Relaxed structures from a DFT study of K on B's site in Al7BN8 (Cm)

They can include metastable forms and reference structures, such as a clean host or a free molecule. Learned potentials proposed many of the starting structures, and made any amorphous part.

A periodic cell (Al42B5KN48, charge +3, net moment 1 μB), relaxed in DD-RSH-CAM with forces of up to 0.18 eV/Å left:
96
Lattice="9.7657 0 0.0055 4.8829 -9.1373 0.0027 -0.0177 0 -10.5579" pbc="T T T"
Al 9.739 -6.128 -10.547
N 12.86 -6.073 -10.542
Al 4.856 -3.068 -10.52
N 7.974 -3.101 -10.549
Al 9.807 -3.141 -10.549
Al 4.983 -0.014 -10.501
Al 2.231 -1.567 -10.364
Al 7.143 -7.606 -10.007
Al 12.28 -7.595 -9.763
Al 7.35 -1.584 -9.795
N 5.341 -7.647 -9.674
N 10.316 -1.546 -9.666
N 10.427 -7.609 -9.645
N 5.463 -4.562 -9.605
Al 7.324 -4.556 -9.645
N 10.321 -4.632 -9.607
Al 12.193 -4.637 -9.632
N 5.466 -1.564 -9.601
N 7.68 -7.231 -8.152
N 8.686 -7.761 -7.943
Al 4.797 -7.587 -7.883
Al 4.915 -4.603 -7.852
Al 9.766 -4.589 -7.86
N 7.74 -1.736 -7.867
Al 9.646 -1.614 -7.916
Al 10.606 -7.637 -7.78
N 12.614 -7.451 -7.809
N 3.047 -4.786 -7.827
N 7.89 -4.411 -7.777
Al 5.807 -1.587 -7.799
K 2.714 -0.833 -7.347
N 5.458 -6.129 -6.982
N 10.392 -3.041 -7.014
N 0.081 -0.043 -7.047
B 12.24 -6.088 -6.949
N 10.644 -5.985 -6.933
Al 7.232 -5.856 -6.862
N 5.719 -3.18 -6.931
B 7.332 -3.182 -6.924
N 5.717 -0.069 -6.853
Al 7.722 -0.037 -6.858
Al 2.263 -3.665 -6.691
N 12.75 -6.085 -5.386
N 7.862 -3.078 -5.403
N 7.998 -6.102 -5.259
Al 4.866 -6.126 -5.233
Al 9.877 -6.1 -5.218
N 3.105 -3.078 -5.237
Al 4.994 -3.079 -5.208
Al 9.732 -3.034 -5.239
Al 0.077 -0.019 -5.193
Al 4.94 -0.026 -5.143
N 7.985 -0.021 -5.073
N 3.118 -0.034 -4.933
N 10.391 -4.537 -4.352
Al 12.247 -7.651 -4.295
N 5.498 -7.608 -4.337
Al 7.385 -7.594 -4.314
N 10.405 -7.6 -4.313
Al 2.501 -4.582 -4.261
N 5.489 -4.626 -4.334
Al 7.366 -4.618 -4.324
Al 2.496 -1.585 -4.257
N 5.511 -1.583 -4.291
N 10.382 -1.573 -4.331
Al 7.355 -1.528 -4.298
Al 4.955 -7.64 -2.567
Al 9.837 -7.597 -2.563
Al 4.968 -4.576 -2.556
Al 9.826 -4.597 -2.571
Al 9.828 -1.536 -2.565
N 12.803 -7.759 -2.466
N 7.916 -7.403 -2.478
N 7.914 -4.7 -2.521
N 3.042 -4.473 -2.489
Al 4.952 -1.576 -2.538
N 7.917 -1.423 -2.47
N 3.018 -1.747 -2.414
Al 7.422 -9.098 -1.853
N 5.702 -6.103 -1.719
B 7.346 -6.069 -1.742
N 10.416 -6.091 -1.694
Al 12.243 -6.115 -1.691
B 2.471 -3.145 -1.746
N 5.535 -3.077 -1.668
Al 7.361 -3.077 -1.711
N 10.595 -3.074 -1.706
N 0.699 -0.029 -1.704
N 5.677 -0.015 -1.715
B 7.32 -0.021 -1.734
N 7.852 -6.063 -0.157
N 7.844 -0.03 -0.154
N 2.99 -3.16 -0.133
N 7.982 -9.133 -0.013
Al 4.95 -6.052 -0.001
Al 9.693 -0.02 -0.035

A periodic cell (Al42B5KN48, net moment 2 μB), relaxed in HSE06 with forces of up to 0.11 eV/Å left:
96
Lattice="9.7657 0 0.0055 4.8829 -9.1373 0.0027 -0.0177 0 -10.5579" pbc="T T T"
Al 5.021 -6.073 -10.551
Al 0.025 -0.002 -10.557
N 12.918 -6.089 -10.542
N 8.035 -3.052 -10.544
Al 9.903 -3.067 -10.548
N 3.121 -0.002 -10.505
Al 5.01 -0.001 -10.549
N 10.433 -7.597 -9.712
Al 12.268 -7.595 -9.707
Al 7.396 -7.536 -9.734
Al 2.513 -1.605 -9.736
N 5.549 -1.544 -9.716
Al 7.384 -1.547 -9.71
N 5.498 -7.628 -9.634
Al 2.5 -4.614 -9.632
N 10.377 -4.6 -9.62
N 5.494 -4.54 -9.623
Al 7.383 -4.527 -9.629
N 10.381 -1.512 -9.63
N 3.262 -2.023 -8.151
N 8.144 -7.119 -8.148
Al 4.806 -7.507 -7.916
Al 9.898 -7.522 -7.935
Al 4.929 -4.565 -7.854
Al 9.812 -4.576 -7.851
Al 5.016 -1.619 -7.938
Al 9.685 -1.633 -7.914
N 12.692 -7.497 -7.819
N 3.026 -4.846 -7.776
N 7.909 -4.297 -7.771
N 7.805 -1.644 -7.823
N 5.542 -6.1 -7.006
N 10.621 -6.067 -6.984
B 12.204 -6.103 -7.01
Al 7.388 -5.946 -7.03
Al 2.505 -3.196 -7.033
N 5.737 -3.074 -6.988
B 7.32 -3.038 -7.014
N 10.424 -3.038 -7.004
N 0.143 0 -7.021
K 2.519 -0.003 -6.983
N 5.395 -0.002 -7.007
Al 7.305 -0.003 -6.992
N 12.769 -6.112 -5.389
N 7.885 -3.028 -5.392
Al 4.888 -6.095 -5.288
N 7.998 -6.102 -5.271
Al 9.887 -6.089 -5.262
Al 5.004 -3.052 -5.265
N 3.115 -3.04 -5.274
Al 9.77 -3.046 -5.286
Al 5.018 -0.001 -5.184
N 7.872 -0.002 -5.218
Al 9.723 -0.001 -5.156
N 3.18 -0.002 -4.701
N 5.488 -7.605 -4.357
Al 2.504 -4.565 -4.389
N 5.505 -4.6 -4.372
Al 7.387 -4.576 -4.386
N 10.387 -4.539 -4.369
N 10.371 -1.534 -4.355
N 10.404 -7.589 -4.319
Al 12.254 -7.606 -4.326
N 5.52 -1.551 -4.322
Al 7.371 -1.534 -4.328
Al 7.359 -7.476 -4.213
Al 2.475 -1.665 -4.217
Al 4.959 -7.622 -2.555
N 7.934 -4.68 -2.56
Al 4.966 -4.563 -2.594
Al 9.849 -4.577 -2.591
N 3.052 -4.462 -2.563
Al 4.976 -1.558 -2.552
Al 9.842 -1.518 -2.553
N 12.817 -7.752 -2.502
Al 9.859 -7.582 -2.549
N 7.936 -1.39 -2.505
N 7.939 -7.432 -2.439
N 3.055 -1.709 -2.442
N 5.715 -6.085 -1.752
N 5.719 -0.001 -1.753
B 7.37 -6.053 -1.716
N 10.448 -6.068 -1.707
Al 12.284 -6.081 -1.7
B 2.487 -3.088 -1.719
N 5.565 -3.071 -1.711
Al 7.401 -3.06 -1.702
N 10.598 -3.054 -1.749
N 0.691 -0.001 -1.724
Al 2.528 -0.002 -1.687
B 7.367 -0.002 -1.728
N 7.861 -6.019 -0.221
N 2.978 -3.123 -0.225
N 7.919 -0.002 -0.154
Al 9.761 -6.086 0.006
Al 4.879 -3.055 0.003

A periodic cell (Al42B5KN48, charge +1, net moment 3 μB), relaxed in HSE06 with forces of up to 0.17 eV/Å left:
96
Lattice="9.7657 0 0.0055 4.8829 -9.1373 0.0027 -0.0177 0 -10.5579" pbc="T T T"
Al 9.907 -3.063 -10.551
Al 5.007 -0.007 -10.554
Al 5.008 -6.07 -10.546
N 12.912 -6.091 -10.544
N 8.038 -3.047 -10.548
N 3.117 -0.006 -10.502
Al 7.361 -7.556 -9.804
N 10.409 -7.588 -9.708
Al 12.257 -7.593 -9.722
Al 2.508 -1.612 -9.735
N 5.545 -1.543 -9.712
Al 7.381 -1.549 -9.711
N 5.494 -7.633 -9.623
Al 2.503 -4.611 -9.638
N 10.38 -4.597 -9.62
N 5.487 -4.538 -9.623
Al 7.369 -4.504 -9.642
N 10.379 -1.511 -9.626
N 8.153 -7.119 -8.146
N 3.252 -2.001 -8.136
Al 4.768 -7.512 -7.915
Al 10.006 -7.542 -7.917
Al 4.918 -4.571 -7.857
Al 5.017 -1.633 -7.939
Al 9.684 -1.629 -7.912
N 12.652 -7.502 -7.825
N 3.021 -4.846 -7.778
Al 9.838 -4.55 -7.849
N 7.925 -4.325 -7.792
N 7.801 -1.661 -7.82
N 5.025 -9.136 -7.013
K 7.404 -9.097 -7.023
N 5.536 -6.119 -7.007
N 10.606 -6.057 -6.982
B 12.201 -6.095 -7.004
Al 7.357 -5.894 -6.979
Al 2.508 -3.192 -7.026
N 5.74 -3.092 -6.989
B 7.319 -3.046 -7.011
N 10.429 -3.025 -6.996
N 5.389 -0.011 -7.004
Al 7.315 -0.024 -6.983
N 12.76 -6.119 -5.396
N 7.883 -3.049 -5.397
Al 4.879 -6.106 -5.279
N 7.996 -6.115 -5.267
Al 9.888 -6.09 -5.251
Al 5.005 -3.064 -5.259
N 3.118 -3.043 -5.274
Al 9.769 -3.047 -5.28
Al 5.013 -0.009 -5.176
N 7.876 -0.01 -5.219
Al 9.728 -0.005 -5.148
N 3.171 -0.007 -4.721
Al 2.504 -4.565 -4.389
N 5.507 -4.615 -4.37
Al 7.386 -4.583 -4.365
N 10.386 -4.541 -4.369
N 10.374 -1.538 -4.355
N 5.492 -7.61 -4.35
N 10.402 -7.596 -4.322
Al 12.254 -7.615 -4.324
N 5.524 -1.558 -4.328
Al 7.376 -1.544 -4.328
Al 7.359 -7.489 -4.196
Al 2.478 -1.67 -4.217
Al 4.969 -4.568 -2.589
Al 9.854 -4.576 -2.591
N 3.055 -4.464 -2.563
Al 4.98 -1.561 -2.555
Al 9.846 -1.52 -2.553
N 12.819 -7.754 -2.503
Al 4.958 -7.626 -2.55
Al 9.863 -7.589 -2.548
N 7.937 -4.69 -2.544
N 7.94 -1.393 -2.507
N 7.942 -7.437 -2.42
N 3.063 -1.712 -2.443
N 5.721 -0.004 -1.751
N 5.723 -6.091 -1.737
B 7.368 -6.053 -1.709
N 10.452 -6.071 -1.715
Al 12.287 -6.084 -1.708
B 2.487 -3.096 -1.719
N 5.569 -3.074 -1.713
Al 7.403 -3.056 -1.705
N 10.602 -3.056 -1.748
N 0.694 -0.004 -1.716
Al 2.53 -0.019 -1.696
B 7.366 -0.004 -1.73
N 7.876 -6.015 -0.186
N 2.981 -3.121 -0.224
N 7.907 -0.001 -0.152
Al 9.781 -6.071 -0.011
Al 4.879 -3.053 -0.005
Al 0.031 -0.01 0.001

A periodic cell (Al42B5KN48, charge +4), relaxed in r2SCAN with forces of up to 0.22 eV/Å left:
96
Lattice="9.7657 0 0.0055 4.8829 -9.1373 0.0027 -0.0177 0 -10.5579" pbc="T T T"
Al 9.752 -6.104 -10.543
N 12.862 -6.081 -10.532
Al 4.929 -6.033 -10.543
Al 4.857 -3.06 -10.518
N 7.98 -3.081 -10.534
Al 9.814 -3.132 -10.547
Al 4.992 -0.009 -10.531
Al 7.12 -7.602 -10.325
Al 2.248 -1.565 -10.34
Al 12.281 -7.603 -9.768
Al 7.342 -1.57 -9.781
N 5.428 -7.634 -9.663
N 10.404 -7.602 -9.634
N 10.335 -4.619 -9.599
Al 12.204 -4.628 -9.629
N 5.464 -4.548 -9.598
Al 7.322 -4.54 -9.638
N 5.452 -1.546 -9.602
N 10.333 -1.541 -9.648
N 8.463 -8.148 -8.245
Al 4.845 -7.594 -7.892
Al 4.912 -4.59 -7.85
Al 9.751 -4.584 -7.865
Al 9.646 -1.618 -7.911
Al 10.665 -7.608 -7.805
N 12.63 -7.464 -7.823
N 7.918 -7.262 -7.802
N 3.046 -4.801 -7.825
N 7.884 -4.401 -7.785
N 7.718 -1.715 -7.848
Al 5.765 -1.569 -7.8
K 2.68 -1.011 -7.242
N 5.482 -6.13 -6.991
B 12.255 -6.092 -6.951
N 10.382 -3.047 -7.008
N 0.092 -0.045 -7.048
N 10.607 -5.994 -6.941
N 5.697 -3.162 -6.928
B 7.317 -3.149 -6.917
N 5.592 -0.019 -6.892
Al 7.754 -0.026 -6.872
Al 7.232 -5.785 -6.798
Al 2.228 -3.736 -6.653
N 12.75 -6.084 -5.39
N 7.853 -3.069 -5.391
Al 4.868 -6.124 -5.231
N 8.001 -6.085 -5.216
Al 9.876 -6.094 -5.203
N 3.096 -3.082 -5.238
Al 4.979 -3.075 -5.203
Al 9.724 -3.029 -5.234
Al 0.082 -0.013 -5.193
Al 4.907 -0.009 -5.139
N 7.971 -0.014 -5.09
N 3.082 -0.027 -4.926
N 10.395 -4.529 -4.351
N 5.489 -7.6 -4.329
Al 7.37 -7.581 -4.299
N 10.395 -7.597 -4.307
Al 12.24 -7.648 -4.298
N 5.479 -4.624 -4.325
Al 7.353 -4.591 -4.305
Al 2.481 -1.601 -4.261
N 5.501 -1.567 -4.309
N 10.371 -1.568 -4.327
Al 7.347 -1.519 -4.303
Al 2.505 -4.582 -4.25
Al 4.952 -7.634 -2.558
Al 9.841 -7.592 -2.553
Al 9.836 -4.588 -2.566
Al 9.826 -1.531 -2.559
N 12.808 -7.755 -2.47
N 7.917 -7.402 -2.457
N 7.922 -4.682 -2.515
Al 4.967 -4.574 -2.541
N 3.05 -4.482 -2.484
Al 4.964 -1.575 -2.549
N 7.921 -1.412 -2.477
N 3.035 -1.77 -2.441
Al 2.551 -0.011 -1.932
B 7.362 -6.027 -1.764
B 2.473 -3.143 -1.752
B 7.327 -0.018 -1.751
N 5.713 -6.103 -1.699
N 10.426 -6.086 -1.69
Al 12.253 -6.115 -1.691
N 5.541 -3.07 -1.666
Al 7.37 -3.058 -1.701
N 10.59 -3.067 -1.705
N 0.711 -0.017 -1.689
N 5.687 -0.013 -1.727
N 7.888 -6.016 -0.142
N 2.997 -3.156 -0.132
N 3.124 -0.015 -0.09
N 7.857 -0.023 -0.141
Al 9.704 -0.022 -0.013

A periodic cell (Al42B5KN48, net moment 2 μB), relaxed in DD-RSH-CAM with forces of up to 0.11 eV/Å left:
96
Lattice="9.7657 0 0.0055 4.8829 -9.1373 0.0027 -0.0177 0 -10.5579" pbc="T T T"
Al 5.017 -6.074 -10.55
Al 0.025 -0.002 -10.555
N 12.914 -6.09 -10.542
N 8.031 -3.051 -10.545
Al 9.899 -3.066 -10.547
N 3.12 -0.002 -10.503
Al 5.009 -0.002 -10.548
N 10.431 -7.596 -9.712
Al 12.264 -7.594 -9.707
Al 7.397 -7.534 -9.731
Al 2.514 -1.607 -9.733
N 5.547 -1.544 -9.716
Al 7.38 -1.547 -9.71
N 5.497 -7.627 -9.632
Al 2.497 -4.615 -9.636
N 10.375 -4.599 -9.622
N 5.492 -4.541 -9.625
Al 7.381 -4.526 -9.633
N 10.38 -1.513 -9.63
N 8.143 -7.118 -8.147
N 3.261 -2.023 -8.149
Al 4.804 -7.504 -7.916
Al 9.896 -7.52 -7.937
Al 4.929 -4.567 -7.856
Al 9.813 -4.573 -7.853
Al 5.013 -1.621 -7.94
Al 9.684 -1.636 -7.914
N 12.694 -7.5 -7.821
N 3.024 -4.843 -7.778
N 7.908 -4.299 -7.774
N 7.808 -1.641 -7.825
N 5.541 -6.1 -7.005
N 10.619 -6.066 -6.986
B 12.202 -6.101 -7.016
Al 7.388 -5.946 -7.03
Al 2.505 -3.195 -7.034
N 5.735 -3.074 -6.989
B 7.318 -3.04 -7.019
N 10.424 -3.039 -7.003
N 0.152 -0.001 -7.019
K 2.521 -0.002 -6.98
N 5.394 -0.002 -7.008
Al 7.3 -0.003 -6.992
N 12.771 -6.112 -5.386
N 7.887 -3.029 -5.389
Al 4.889 -6.094 -5.288
N 7.999 -6.101 -5.271
Al 9.889 -6.089 -5.261
Al 5.006 -3.052 -5.265
N 3.116 -3.04 -5.274
Al 9.771 -3.046 -5.285
Al 5.022 -0.001 -5.184
N 7.875 -0.002 -5.221
Al 9.722 -0.001 -5.151
N 3.182 -0.002 -4.703
N 5.49 -7.606 -4.356
Al 2.505 -4.564 -4.388
N 5.507 -4.6 -4.372
Al 7.387 -4.577 -4.385
N 10.389 -4.54 -4.37
N 10.373 -1.534 -4.354
N 10.404 -7.59 -4.32
Al 12.253 -7.608 -4.329
N 5.521 -1.55 -4.323
Al 7.37 -1.533 -4.331
Al 7.359 -7.473 -4.211
Al 2.476 -1.667 -4.216
Al 4.959 -7.623 -2.554
N 7.937 -4.677 -2.56
Al 4.969 -4.564 -2.594
Al 9.851 -4.577 -2.591
N 3.054 -4.465 -2.563
Al 4.978 -1.56 -2.552
Al 9.843 -1.518 -2.552
N 12.818 -7.75 -2.505
Al 9.862 -7.581 -2.549
N 7.937 -1.392 -2.507
N 7.939 -7.435 -2.441
N 3.056 -1.706 -2.444
N 5.716 -0.001 -1.752
N 5.713 -6.086 -1.749
B 7.373 -6.059 -1.712
N 10.449 -6.068 -1.709
Al 12.284 -6.081 -1.7
B 2.489 -3.083 -1.714
N 5.566 -3.072 -1.712
Al 7.401 -3.06 -1.702
N 10.596 -3.053 -1.746
N 0.689 -0.001 -1.722
Al 2.525 -0.002 -1.682
B 7.366 -0.002 -1.728
N 7.863 -6.02 -0.219
N 2.98 -3.121 -0.222
N 7.918 -0.002 -0.151
Al 9.763 -6.085 0.004
Al 4.88 -3.055 0.001

A periodic cell (Al42B5KN48, charge +1, net moment 3 μB), relaxed in DD-RSH-CAM with forces of up to 0.12 eV/Å left:
96
Lattice="9.7657 0 0.0055 4.8829 -9.1373 0.0027 -0.0177 0 -10.5579" pbc="T T T"
Al 5.018 -6.078 -10.554
N 7.997 -9.131 -10.498
Al 9.888 -9.133 -10.549
N 12.916 -6.099 -10.546
Al 9.885 -3.07 -10.547
N 8.024 -3.048 -10.547
Al 2.475 -1.583 -9.81
N 10.425 -7.596 -9.708
Al 12.258 -7.595 -9.705
Al 7.389 -7.525 -9.728
Al 2.481 -4.643 -9.652
N 5.521 -1.554 -9.712
Al 7.367 -1.548 -9.723
N 5.493 -7.629 -9.631
N 10.366 -4.599 -9.622
N 5.494 -4.543 -9.626
Al 7.381 -4.526 -9.637
N 10.373 -1.51 -9.62
N 3.272 -2.024 -8.151
N 8.132 -7.143 -8.131
Al 4.806 -7.506 -7.915
Al 9.894 -7.507 -7.936
Al 4.957 -4.595 -7.855
Al 9.801 -4.57 -7.855
Al 5.129 -1.597 -7.92
Al 9.649 -1.63 -7.912
N 12.694 -7.48 -7.817
N 3.041 -4.809 -7.8
N 7.903 -4.301 -7.772
N 7.772 -1.633 -7.829
N 10.274 -9.129 -6.998
Al 12.192 -9.115 -6.982
N 5.547 -6.111 -6.999
B 12.203 -6.091 -7.013
Al 7.393 -5.956 -7.021
N 10.624 -6.05 -6.987
Al 2.472 -3.247 -6.979
N 5.719 -3.085 -6.988
B 7.315 -3.049 -7.014
N 10.419 -3.023 -7.007
K 2.533 -0.062 -7.025
N 0.149 -0.003 -7.014
N 12.771 -6.094 -5.391
N 7.88 -3.024 -5.397
Al 4.891 -6.094 -5.283
N 8.004 -6.094 -5.268
Al 9.891 -6.079 -5.257
Al 5.008 -3.051 -5.253
N 3.115 -3.027 -5.269
Al 9.764 -3.037 -5.277
Al 9.9 -9.128 -5.171
N 12.762 -9.132 -5.221
Al 14.611 -9.134 -5.14
N 8.058 -9.135 -4.714
N 5.493 -7.602 -4.353
Al 2.505 -4.558 -4.369
N 5.504 -4.598 -4.372
Al 7.386 -4.574 -4.383
N 10.392 -4.528 -4.368
N 10.408 -7.583 -4.321
Al 12.258 -7.6 -4.329
N 5.517 -1.542 -4.325
Al 7.369 -1.525 -4.331
N 10.373 -1.531 -4.348
Al 7.362 -7.468 -4.213
Al 2.473 -1.656 -4.2
Al 4.961 -7.62 -2.554
Al 9.863 -7.578 -2.55
N 7.938 -4.676 -2.558
Al 4.973 -4.563 -2.594
Al 9.852 -4.575 -2.588
Al 4.98 -1.552 -2.552
N 12.82 -7.746 -2.506
N 3.055 -4.452 -2.546
Al 9.843 -1.513 -2.546
N 7.938 -1.389 -2.509
N 7.944 -7.434 -2.442
N 3.058 -1.701 -2.428
N 5.574 -9.135 -1.713
Al 7.408 -9.122 -1.688
N 10.6 -9.136 -1.746
N 5.716 -6.083 -1.749
B 7.371 -6.051 -1.711
N 10.451 -6.066 -1.71
Al 12.284 -6.085 -1.702
B 2.486 -3.084 -1.707
N 5.571 -3.067 -1.722
Al 7.404 -3.058 -1.712
N 10.604 -3.05 -1.735
B 7.364 0 -1.728
N 7.864 -6.019 -0.217
N 2.993 -3.123 -0.183
N 7.907 -0.005 -0.148
Al 4.913 -9.131 0.003
Al 9.761 -6.088 -0.003
Al 4.9 -3.071 -0.021
